Computed values

When V2Ru4SiAs in P4/mmm is calculated with r2SCAN meta-GGA, the V/N is 13 Å^3/atom.